NiFeTh3N5 (C2/m, monoclinic) / r²SCAN+rVV10 (remark: the magnetic order is undecided) / largest atomic magnetic moment 2.17 μ_B / μ_0M_s 0.26 T / spin polarization ratio at the Fermi energy (absolute value) 35 % / magnetic energy difference ΔE = E_other − EFM (lowest-energy other order) 2 meV per magnetic atom